DFT results

With r²SCAN, we obtain for SrCuAs [P6_3/mmc, #194] a theoretical density of 5.61 g/cm^3, an energy relative to competing phases of -83 meV per atom and a cohesive energy of the solid of 3.80 eV/atom.